First-principles data

formula  symmetry  system  method  calculated gap between the highest occupied and lowest unoccupied levels [eV]
MgPb2Se3  P-3m1  neutral selenium-site vacancy (VSe) (site 3 of 4), simulation box of 48 atoms  PBEsol  0.195